Simulation summary

rev-vdW-DF2 gives c-[C(C)CHCHCHCH]* + O* → c-[C(C)CCHCHCH]* + OH* on Ir(111) (remark: this method missed its lab check) an activation energy relative to the separately adsorbed reactants of 1.67 eV.